compound & space group & functional & result \\
\hline
Gd3AlC & Pm-3m & r²SCAN & CIELAB lightness L* 75; CIE a* -2; color parameter b* 5; chroma in the CIE L*a*b* colour space 6 \\
Sr$_{2}$Cu$_{2}$CoO$_{7}$ & P1 & r2SCAN+U & average Bader volume per Sr atom 15.4 Å^3; average Bader volume per Cu atom 9.3 Å^3; average Bader volume per Co atom 9.9 Å^3; average Bader volume per O atom 13.2 Å^3 \\
Na2PaNpO6 & P21/c & r²SCAN & effective valence band density of states (300 K) 2.8e+20 cm⁻³; energy separation to the next valence band of the same spin 0.00 eV; absolute energy difference between the majority- and minority-spin VBMs 1.66 eV \\
Ba3La2(CO3)5F2 & C2/m & r²SCAN & band gap E$_{g}$ neglecting spin-orbit coupling (r2SCAN) 4.76 eV \\
Bi$_{2}$Fe$_{4}$O$_{9}$ & Pbam & r2SCAN+U & oxygen 2p occupation number per atom 5.1; mean energy of the filled oxygen 2p states measured from the valence band edge -2.68 eV \\
Ba$_{2}$LaVO$_{6}$ & Fm$\bar{3}$m & r²SCAN & vanadium 3d occupation number per atom 2.8; mean energy of the filled vanadium 3d states measured from the valence band edge -3.32 eV; oxygen 2p occupation number per atom 5.0; mean energy of the filled oxygen 2p states measured from the valence band edge -1.75 eV \\
YScPd$_{2}$ & P4/mmm & r²SCAN & ε′(633 nm) -6.3; absorptive part ε$_{2}$ of the complex permittivity for 633 nm light 7.4 \\
CsZnAuS2 & Cmme & r²SCAN & band gap E$_{g}$ neglecting spin-orbit coupling (r2SCAN) 2.24 eV \\
MnScWO$_{6}$ & P4$_{2}$nm & r2SCAN+U & principal EFG component V$_{zz}$ at the Mn site -8.64 ×10²¹ V/m²; manganese electric field gradient (EFG) asymmetry parameter 0.24; Mn NQCC (absolute value) 68.9 MHz; highest NQR transition frequency for Mn 20.4 MHz; principal EFG component V$_{zz}$ at the Sc site -1.43 ×10²¹ V/m²; scandium electric field gradient (EFG) asymmetry parameter 0.14 \\
Co$_{2}$Al & Cmcm & r²SCAN & width of the hyperbolic region 0.00 eV; avg. Im ε$_{inter}$ for λ from 800 to 2500 nm 27 \\
SrIrInSn & R3m & r²SCAN & intraband plasma frequency 4.82 eV; root-mean-square Fermi velocity 7.10 ×10⁵ m/s; ρλ 15.3 ×10⁻¹⁶ Ω m²; minimum plasma frequency 4.04 eV; ω$_{p}$,max 5.16 eV; ρ$_{0λ}$ along the best axis 13.7 ×10⁻¹⁶ Ω m² \\
Hf$_{8}$AgZn$_{3}$ & P4/mmm & r²SCAN & principal EFG component V$_{zz}$ at the Ag site -6.98 ×10²¹ V/m²; silver electric field gradient (EFG) asymmetry parameter 0.00 \\